Calculated properties

A H interstitial defect in A-type La2O3 (charge +1, atom: O with 1 H at 0.98 Å and 6 La at 2.72 to 3.00 Å, 1.0 Å from the defect) was studied in r2SCAN ΔSCF (remark: such values missed their lab check), where its oxygen 1s core-electron binding energy minus its value at the same site in the defect-free lattice equals 2.95 eV, its O 1s binding energy minus its site-averaged value in the defect-free lattice equals 2.69 eV, its initial-state O 1s binding-energy shift with respect to the corresponding site in the pristine crystal equals 1.93 eV and its screening contribution to the O 1s binding-energy shift with respect to the corresponding site in the pristine crystal equals 1.02 eV.
An O atom (in C3H9OSi; bonded to Si, and to Si of the surface) of reacted SiMe3(OMe) (split into C3H9OSi (on Si) and CH3 (on Si)) on Si(100)-p(2×2) (clean, buckled dimers) (coverage 0.85 per nm²) was studied in HSE06 ΔSCF on r2SCAN+rVV10 geometries (remark: not checked against measurements; other products may be lower), where its core-level O 1s binding-energy shift (relative to O bonded to C and Si in gaseous SiMe3(OMe)) equals -1.27 eV.
Au replacing Hf in ordered Hf0.5Zr0.5O2 (#7) (polar orthorhombic phase, Hf and Zr in alternate (001) planes, charge +1, atom: O with 1 Hf at 2.02 Å and 2 Zr at 2.02 to 2.14 Å, 2.9 Å from the defect) was studied in PBEsol ΔSCF on r2SCAN geometries (remark: such values missed their lab check), where its oxygen 1s core-electron binding energy minus its value at the same site in the defect-free lattice equals -0.44 eV and its O 1s binding energy minus its site-averaged value in the defect-free lattice equals -0.21 eV.
A Ga self-interstitial paired with S replacing O in beta-Ga2O3 (#12) (charge +1, on the Ga site with 6 O at 1.94 to 2.08 Å and the O site with 3 Ga at 1.84 to 1.94 Å, atom: O with 4 Ga at 1.90 to 2.13 Å, 2.1 Å from the defect) was studied in HSE06 ΔSCF on r2SCAN geometries (remark: such values missed their lab check), where its oxygen 1s core-electron binding energy minus its value at the same site in the defect-free lattice equals 0.92 eV and its O 1s binding energy minus its site-averaged value in the defect-free lattice equals 1.05 eV.
Within PBEsol ΔSCF on HSE06 geometries, an O atom (bonded to 3 Al at 1.78 to 1.94 Å; 6.0 Å into the amorphous Al2O3 from the interface) in a stack of Al2O3-covered, indium-terminated InP(001) (remark: atoms' shifts narrowly missed their lab check; one small model of the interface) is found to have an O 1s BE shift (reference: mean peak position inside the amorphous Al2O3 film) of 0.55 eV, an initial-state contribution to the O 1s core-level shift relative to the mean line inside the amorphous Al2O3 of 0.55 eV and a final-state contribution to the O 1s core-level shift relative to the mean line inside the amorphous Al2O3 of 0.00 eV.
Within LAK ΔSCF on r2SCAN geometries, an O atom (neighbours Ga at 1.91 Å (which has 4 O), Zn at 1.93 Å (4 O), Zn at 2.13 Å (4 O), In at 2.18 Å (3 O); 2.52 Å from the defect) at an O vacancy (charge 0; the missing O was bonded to 3 In and 1 Zn; nearest metals In at 1.3 Å, In at 2.1 Å, Zn at 2.2 Å, In at 2.9 Å and Ga at 3.0 Å) in amorphous InGaZnO4 (remark: not checked against measurements; a learned potential made the glass) is found to have an O 1s core-level binding energy shift relative to the O average in the defect-free film of 0.25 eV.
Within r2SCAN ΔSCF, an O atom (neighbours Zn at 2.07 Å (which has 5 O), In at 2.10 Å (4 O), In at 2.21 Å (5 O), In at 2.22 Å (5 O); 3.75 Å from the defect) at interstitial H (charge -1; as H on metal; nearest metals In at 1.9 Å, In at 1.9 Å, Zn at 2.8 Å, Zn at 2.9 Å and In at 3.1 Å) in amorphous In-Zn oxide (In:Zn = 5:1) (remark: not checked against measurements; a learned potential made the glass; usually not the lowest form at this charge; includes a lasting rearrangement of the glass; without the cell's charged background, about 0.2 eV higher per unit of positive charge) is found to have an O 1s core-level binding energy shift relative to the O average in the defect-free film of -0.22 eV.
Within HSE06 ΔSCF, an O atom (bonded to 2 Al at 1.78 to 1.94 Å, 1 Zn at 1.99 Å and 1 Ga at 2.29 Å; 0.5 Å into the amorphous Al2O3 from the interface) in a stack of amorphous Al2O3 on amorphous InGa3Zn2O8 (remark: atoms' shifts narrowly missed their lab check; one small model of the interface; includes this model's interface dipole) is found to have an O 1s BE shift (reference: mean peak position inside the amorphous InGa3Zn2O8 film) of 0.25 eV.
An O atom (in C5H13AlO; bonded to C and Al, and to Si of the surface) of reacted AlMe2(OiPr) (inserted into a surface Ge-Si bond) on Si0.5Ge0.5(100)-(2×1), with one H on each dimer atom (coverage 0.82 per nm²) was studied in PBEsol ΔSCF on r2SCAN+rVV10 geometries (remark: not checked against measurements; one random arrangement of the alloy; other products may be lower), where its chemical shift ΔE_b of the O 1s photoelectron line, taking O attached to C and Al in gas-phase AlMe₂(OiPr) as zero equals 0.76 eV.
Within LAK ΔSCF on r2SCAN geometries, an O atom (neighbours Zn at 1.95 Å (which has 4 O), Zn at 1.98 Å (4 O), In at 2.19 Å (6 O), Zn at 2.30 Å (4 O); 2.65 Å from the defect) at interstitial H (charge -1; as H on metal; nearest metals Zn at 1.6 Å, Zn at 1.8 Å, Zn at 1.8 Å, Zn at 2.5 Å and Zn at 3.3 Å) in amorphous In-Zn mixed oxide with a molar In-to-Zn ratio of 1:3 (remark: not checked against measurements; a learned potential made the glass; usually not the lowest form at this charge; without the cell's charged background, about 0.2 eV higher per unit of positive charge) is found to have an O 1s core-level binding energy shift relative to the O average in the defect-free film of -0.73 eV.
A F interstitial defect paired with Si replacing Hf in m-HfO2 (charge -1, atom: O with 1 Si at 1.60 Å and 2 Hf at 2.11 to 2.21 Å, 1.6 Å from the defect) was studied in PBEsol ΔSCF on r2SCAN geometries (remark: such values missed their lab check), where its oxygen 1s core-electron binding energy minus its value at the same site in the defect-free lattice equals 1.26 eV and its O 1s binding energy minus its site-averaged value in the defect-free lattice equals 1.03 eV.
An O atom (neighbours In at 2.08 Å (which has 5 O), In at 2.16 Å (6 O), In at 2.17 Å (6 O), In at 2.50 Å (6 O)) in amorphous In-Ga-Zn oxide (In:Ga:Zn = 4:1:1) (defect-free, quenched sample 2) was studied in r2SCAN ΔSCF (remark: not checked against measurements; a learned potential made the glass), where its O 1s core-level binding energy shift relative to the O average in the defect-free film equals -0.32 eV.